| Crystal | System | Method | Result |
|---|---|---|---|
| gaseous MoO2(OH)2⁺ | doublet, cation of: dihydroxodioxomolybdenum | ωB97X-D3(BJ) | charge on the Mo atom from Hirshfeld population analysis (HPA) 1.22 e; lowest Hirshfeld charge of any monatomic O ligand on the Mo centre -0.16 e; most positive charge from Hirshfeld population analysis for a terminal oxygen attached to the molybdenum centre -0.07 e; partial charge per OH ligand by Hirshfeld partitioning 0.01 e; Mo Hirshfeld spin population -0.07; minimum Hirshfeld N_α − N_β for one terminal O on the central Mo 0.18 |
| gaseous Mo(iPrCp)2 | name: bis(isopropylcyclopentadienyl)molybdenum | ωB97X-D3(BJ) | charge on the Mo atom from Hirshfeld population analysis (HPA) 0.36 e; Hirshfeld charge on each isopropylcyclopentadienyl ligand -0.18 e; Mo Hirshfeld spin population 1.64; Hirshfeld spin population on each isopropylcyclopentadienyl ligand 0.18 |
| gaseous Mo(acac)2 | name: bis(acetylacetonato)molybdenum | ωB97X-D3(BJ) | charge on the Mo atom from Hirshfeld population analysis (HPA) 0.48 e; Hirshfeld charge on each acetylacetonato ligand -0.24 e; Mo Hirshfeld spin population 3.53; Hirshfeld spin population on each acetylacetonato ligand 0.24 |
| gaseous MoOCl(OMe)⁺ | doublet, cation of: chloro(methoxo)oxomolybdenum | ωB97X-D3(BJ) | charge on the Mo atom from Hirshfeld population analysis (HPA) 1.08 e; partial charge (Hirshfeld) of the lone O on central Mo -0.20 e; charge on the Cl atom from Hirshfeld population analysis (HPA) -0.01 e; methoxo ligand charge (Hirshfeld) 0.12 e; Mo Hirshfeld spin population 0.93; Hirshfeld ρ_s of the terminal O at the central Mo 0.00 |
| gaseous MoMeCl5⁻ | doublet, anion of: pentachloro(methyl)molybdenum | ωB97X-D3(BJ) | charge on the Mo atom from Hirshfeld population analysis (HPA) 0.59 e; Hirshfeld charge on the CH₃ ligand -0.19 e; minimum Hirshfeld charge on a single Cl atom -0.36 e; max. Hirshfeld charge on one Cl atom -0.23 e; Mo Hirshfeld spin population 0.87; Hirshfeld spin population on CH₃ -0.04 |
| gaseous MoSCl | name: chlorosulfidomolybdenum | ωB97X-D3(BJ) | charge on the Mo atom from Hirshfeld population analysis (HPA) 0.49 e; charge on the S atom from Hirshfeld population analysis (HPA) -0.24 e; charge on the Cl atom from Hirshfeld population analysis (HPA) -0.24 e; Mo Hirshfeld spin population 3.05; S Hirshfeld spin population -0.13; Cl Hirshfeld spin population 0.07 |
| gaseous MoCp(OMe)2 | name: (cyclopentadienyl)dimethoxomolybdenum | ωB97X-D3(BJ) | charge on the Mo atom from Hirshfeld population analysis (HPA) 0.51 e; q_Hirshfeld(Cp) -0.09 e; net Hirshfeld charge per methoxo group -0.22 e; Mo Hirshfeld spin population 0.73; Hirshfeld spin density on the cyclopentadienyl ligand 0.11; Hirshfeld spin population of each OMe group 0.08 |
| gaseous MoO2(acac)2 | name: bis(acetylacetonato)dioxomolybdenum | ωB97X-D3(BJ) | charge on the Mo atom from Hirshfeld population analysis (HPA) 0.93 e; Hirshfeld charge on each terminal O atom bonded to the central Mo -0.34 e; Hirshfeld charge on each acetylacetonato ligand -0.12 e |